Simulation summary

## adsorption structure of SiCl4 on bare, non-hydroxylated m-WO3(001), undissociated, 0.92 molecules/nm²
r2SCAN+rVV10 results
remark: not checked against measurements
E_ads (negative for stable adsorption): -0.55 eV

## HfCl4 adsorbed on Cu(100), with half a layer of Cl in fourfold hollows (c(2×2)), undissociated, 0.99 molecules/nm²
r2SCAN+rVV10 in VASP results
remark: not checked against measurements
E_ads (negative for stable adsorption): -0.46 eV

## B2H6 on a Si0.5Ge0.5(100) slab with Si-bound OH and Ge-bound H on each dimer, on alternating sides of the row, undissociated, 0.82 molecules/nm²
rev-vdW-DF2//r2SCAN+rVV10 results
remark: not checked against measurements; one random arrangement of the alloy
E_ads (negative for stable adsorption): -0.27 eV

## C2H4/H(1 ML, fcc)/Ru(0001), undissociated, 0.99 molecules/nm²
rev-vdW-DF2 results
remark: not checked against measurements
E_ads (negative for stable adsorption): -0.19 eV

## PCl3 on an amorphous HfO2 film surface with [OH] = 6.7 nm⁻², undissociated, 0.84 molecules/nm²
rev-vdW-DF2//r2SCAN+rVV10 results
remark: not checked against measurements; one small patch, and a learned potential made the glass
E_ads (negative for stable adsorption): -0.68 eV

## SiBr3N(CH3)2 adsorbed on Si-terminated Mo5Si3(110)
RPBE//rev-vdW-DF2 results
remark: the same calculation in rev-vdW-DF2 missed its lab check
adsorption energy (negative values indicate binding): 0.36 eV
formation energy, gas references CH4, NH3, SiH4, HBr and H2: 0.29 eV

## InMe3 adsorbed on hydroxylated bixbyite In2O3(111), with 3.4 bridging OH per nm², coverage 0.56 per nm², intact
ωB97M-V//r2SCAN+rVV10 results
remark: not checked against measurements; at best metastable, as a reacted form is lower in r2SCAN+rVV10
E_ads (negative for stable adsorption): -1.57 eV

## CH3 adsorbed on Mo(321) with an C precoverage of 5.4 nm⁻², A = 1.11 nm²
r2SCAN+rVV10//rev-vdW-DF2 results
remark: the same calculation in rev-vdW-DF2 missed its lab check on clean surfaces; the surface itself rearranges; the layer rearranges into a lower form than its reference
adsorption energy (negative values indicate binding): -3.14 eV
adsorption energy penalty vs. the clean surface (positive = weaker binding): -0.31 eV

## CF4 adsorbed on α-quartz SiO2(0001) with 9.7 geminal silanols per nm², coverage 0.70 per nm², intact
ωB97M-V//r2SCAN+rVV10 results
remark: the same calculation in r2SCAN+rVV10 missed its lab check
E_ads (negative for stable adsorption): -0.21 eV

## CH2CCH2 adsorbed on the Pt (111) facet
optB88-vdW//rev-vdW-DF2 results
remark: the same calculation in rev-vdW-DF2 missed its lab check
adsorption energy (negative values indicate binding): -2.28 eV
energy of formation from CH4(g) and H2(g): 2.36 eV

## SiH3OH adsorbed at the Ru/Si-terminated (110) face of CsCl-type RuSi
optB88-vdW//rev-vdW-DF2 results
remark: the same calculation in rev-vdW-DF2 missed its lab check
adsorption energy (negative values indicate binding): -1.56 eV
energy of formation from H2O(g), SiH4(g) and H2(g): -2.25 eV

## AlI3 adsorbed on hydroxylated α-Al2O3(0001), with 15.3 bridging OH per nm², coverage 0.73 per nm², intact
RPBE-D3//r2SCAN+rVV10 results
remark: not checked against measurements; counts from the monomer, though the vapour can be largely dimers
E_ads (negative for stable adsorption): -2.63 eV

## adsorbed N2O on θ-phase TaN(0001) with every next-layer N site taken by NH, undissociated, 1.12 molecules/nm²
rev-vdW-DF2 results
remark: not checked against measurements; an idealized termination; at best metastable, as a reacted form is lower in r2SCAN+rVV10
E_ads (negative for stable adsorption): -0.16 eV

## SiMe3(NEt2) adsorbed on β-Si3N4(0001) with 6.0 NH2 and 6.0 NH per nm², undissociated, 0.67 molecules/nm²
r2SCAN+rVV10 results
remark: not checked against measurements
E_ads (negative for stable adsorption): -0.63 eV

## HF on clean GaSb(110), undissociated, 0.63 molecules/nm²
r2SCAN+rVV10 results
remark: this method missed its lab check
E_ads (negative for stable adsorption): -0.46 eV

## acetic acid adsorbed on hydroxylated anatase TiO2(001), with 4.7 terminal OH per nm², undissociated, 0.78 molecules/nm²
RPA@PBEsol//r2SCAN+rVV10 results
remark: not checked against measurements; the real surface's reconstruction is left out
E_ads (negative for stable adsorption): -0.65 eV